The (110) surface of beta-mercuric sulfide (F-43m) (film thickness 4.2 Å) was studied in PET-MAD-S 1.6 (machine-learned potential), where its surface energy equals 0.2 J/m2. Within SevenNet-0 (machine-learned potential), the (10-10) surface of wurtzite magnesia (film thickness 11.4 Å) is found to have a surface energy of 1.3 J/m2. In the lab, MgO (Fm-3m) shows a mean surface energy of 1.2 J/m² (approximate experimental value). Within DFT (PBEsol), the (010) surface of Al$_5$Mg (C2/m) (film thickness 7.3 Å) is found to have a surface energy of 1.0 J/m2. Within DFT (PBE), the (110) surface of AgCo (P4/nmm) (film thickness 5.8 Å) (remark: doubtful: it includes the strain energy of another functional's geometry) is found to have a surface energy of 1.4 J/m2.